DFT results

the transition state of the gas-phase protolysis Ta(CH3)3Cl2 + CH3SH → Ta(CH3S)(CH3)3Cl + HCl (singlet path) was studied in ωB97X-D3(BJ), where its r(Ta–Cl) for the bond being broken equals 3.03 Å, its MBO of the breaking Ta–Cl bond equals 0.29, its r(H–S) for the bond being broken equals 1.87 Å, its MBO of the breaking H–S bond equals 0.24, its d(Ta–S) of the forming bond equals 2.50 Å and its Mayer bond order of the forming Ta-S bond equals 0.89.

An O atom (bonded to 1 Ga and 2 Zn; 2.96 Å from the defect) at interstitial H (charge +1; as a hydroxyl; nearest metals Ga at 2.4 Å, Ga at 2.5 Å, In at 2.6 Å, Ga at 2.7 Å and In at 3.0 Å) in amorphous multicomponent oxide with In, Ga and Zn cations in a mole ratio of 1:2:1 was studied in HSE06 on r2SCAN geometries (remark: such values missed their lab check; a learned potential made the glass), where its nuclear quadrupole coupling constant C_Q of ¹⁷O equals 4.63 MHz.